DFT results

According to r2SCAN+U+rVV10, CsTiVBr6 in C2 has a magnetic moment of 0.00 μB per atom.

According to r2SCAN with spin–orbit coupling, Y2Ni2O7 in Fd-3m has a valence spin splitting of 0.00 meV, a valence spin splitting coefficient α of 0.00 eV Å, a conduction spin splitting of 0.00 meV and a conduction spin splitting coefficient α of 0.00 eV Å.

According to DFT (r2SCAN), TiGa6 in P6_3/mmc has a states at the Fermi level of 0.38 per eV per atom.

According to DFT (r2SCAN), BaAgGa2 in R-3m has a formation energy of -0.35 eV per atom.

At the DFT (r2SCAN) level, MgGaAlGe in R3m shows a quadrupole coupling size (Ga) of 16.4 MHz, a highest NQR line (Ga) of 8.18 MHz, a field gradient Vzz (Al) of 0.65 ×10²¹ V/m², a field gradient's asymmetry (Al) of 0.00, a quadrupole coupling size (Al) of 2.31 MHz and a highest NQR line (Al) of 0.692 MHz.

At the DFT (r2SCAN) level, LaRu2SiP in I4mm shows an interband ε2 (3 eV) of 12 and an interband ε2 (5 eV) of 9.8.

According to DFT (r2SCAN), Pt9GaAl2 in P4/mmm has a calculated band gap of 0.00 eV.

According to DFT (r2SCAN), Zr6Ga2Al in P-62m has a formation energy of -0.43 eV per atom.

At the DFT (r2SCAN) level, IrIn3 in Pnma shows a shear modulus of 40.0 GPa, a Young's modulus of 107 GPa, a Poisson ratio of 0.33, a density of 10.7 g/cm³, a hydrostatic bulk modulus of 106 GPa and a universal anisotropy index of 0.56.

According to r2SCAN+U+rVV10, CsV2Cl8 in C2/m has a nearest neighbours (V–Cl) of 2.18 Å and a nearest neighbours (Cs–Cl) of 3.49 Å.

At the r2SCAN shifted to the HSE06 gap level, Cs2KPd3F12 in C2 shows a refractive index at long wavelengths of 1.85, an electronic permittivity of 3.42, a refractive index at 589 nm of 2.10, a birefringence at long wavelengths of 0.236, a birefringence at 589 nm of 0.578 and an onset of direct absorption at 1 per μm of 2.39 eV.

At the r2SCAN+rVV10 level, HgNiPaSe3 in P-1 shows an electron density of states mass of 4.1 m_e, an effective density of conduction states at 300 K of 2.1e+20 per cm³, a distance to the next conduction band of its spin of 0.04 eV, a hole mass of 2.5 m_e, a hole density of states mass of 4.9 m_e and an effective density of valence states at 300 K of 2.8e+20 per cm³.